Computed values

Calculations on trigonal InBi$_2$PSe$_3$ (No. 156) with rev-vdW-DF2 yield an energy of formation of -0.28 eV per atom.
With r2SCAN+rVV10, we obtain for TiNF (Pmmn) an energy of formation of -2.52 eV per atom.
Calculations on Hf4RuPd (P4/mmm) with PBE yield an energy of formation of -0.47 eV per atom.
With r2SCAN, we obtain for orthorhombic Ni$_2$ZrYGe$_4$ (No. 71) an energy of formation of -0.69 eV per atom.
Calculations on tetragonal Ac$_2$YLaSb$_2$ (No. 115) with r2SCAN yield an energy of formation of -0.97 eV per atom.
Calculations on monoclinic potassium difluoroiodate (KIO$_2$F$_2$) (No. 4) with r2SCAN+rVV10 yield an energy of formation of -1.58 eV per atom. In experiments on KIO2F2 (Pca21), the formation enthalpy is -876.6 kJ/mol (single crystal, 298 K).
Calculations on hexagonal Al$_2$Ir$_3$La (No. 191) with r2SCAN yield an energy of formation of -0.92 eV per atom.
Calculations on trigonal Nb$_2$AgSe$_4$ (No. 156) with r2SCAN+D4 yield an energy of formation of -0.83 eV per atom.
Calculations on cubic PdBaTe (No. 198) with r2SCAN yield an energy of formation of -1.19 eV per atom.
With r2SCAN, we obtain for Hg24Pb17Se11 (Amm2) an energy of formation of -0.26 eV per atom.
Calculations on tetragonal Ti$_2$LaSrO$_6$ (No. 121) with r2SCAN yield an energy of formation of -3.51 eV per atom.
Calculations on ZrGeTe3Se (Pmn21) with r2SCAN+rVV10 yield an energy of formation of -0.68 eV per atom.
Calculations on tetragonal HgBaTe$_2$ (No. 141) with r2SCAN+rVV10 yield an energy of formation of -0.99 eV per atom.
With optB86b-vdW, we obtain for triclinic NbNaBr$_4$Cl$_4$ (No. 1) (spin polarisation off) an energy of formation of -1.13 eV per atom.
With r2SCAN, we obtain for scheelite-type Mo$_2$LaNaO$_8$ (No. 82) an energy of formation of -2.63 eV per atom.
Calculations on LaRhSi3 (I4mm) with r2SCAN yield an energy of formation of -0.86 eV per atom.
With r2SCAN, we obtain for tetragonal HgRb$_2$O$_2$ (No. 139) an energy of formation of -1.16 eV per atom.
Calculations on AuGaTe2 (I-42d) with PBEsol yield an energy of formation of -0.18 eV per atom.
Calculations on In4SiO4 (I41/a) with r2SCAN yield an energy of formation of -1.55 eV per atom.
Calculations on rhombohedral Ag$_3$O (No. 167) with r2SCAN yield an energy of formation of 0.02 eV per atom.
With r2SCAN, we obtain for orthorhombic NiTaP$_2$ (No. 62) an energy of formation of -0.47 eV per atom.
With r2SCAN, we obtain for monoclinic Os$_3$Nd$_2$B$_5$ (No. 5) an energy of formation of -0.31 eV per atom.
With r2SCAN+rVV10, we obtain for hexagonal Ba$_3$AsN (No. 176) an energy of formation of -1.07 eV per atom.
With r2SCAN, we obtain for Heusler AlHfCu$_2$ (No. 225) an energy of formation of -0.36 eV per atom.
With r2SCAN, we obtain for tetragonal calcium magnesium silicide (CaMgSi) (No. 129) an energy of formation of -0.48 eV per atom.
Calculations on wurtzite-stannite ZnAg$_2$GeS$_4$ with r2SCAN+rVV10 yield an energy of formation of -0.46 eV per atom. Measurements on ZnAg2GeS4 (phase not stated) find a formation enthalpy of -449.2 kJ/mol (298.15 K, from equilibrium with GeS, GeS2 and ZnS, extrapolated from about 500 K, EMF of galvanic cells).
With r2SCAN, we obtain for tetragonal K$_3$RbBH$_4$ (No. 115) an energy of formation of -0.28 eV per atom.
With r2SCAN+rVV10, we obtain for orthorhombic Sn$_2$CrTlSe$_6$ (No. 63) an energy of formation of -0.56 eV per atom.
With r2SCAN+rVV10, we obtain for In3SbTe2 (I4/mmm) an energy of formation of -0.31 eV per atom.
Calculations on monoclinic URb$_2$O$_2$Cl$_4$ (No. 12) with r2SCAN yield an energy of formation of -2.52 eV per atom.
With r2SCAN+rVV10, we obtain for tetragonal InRhLa$_2$ (No. 123) an energy of formation of -0.63 eV per atom.
With r2SCAN, we obtain for tetragonal AlCuSi$_2$As$_4$ (No. 121) an energy of formation of -0.21 eV per atom.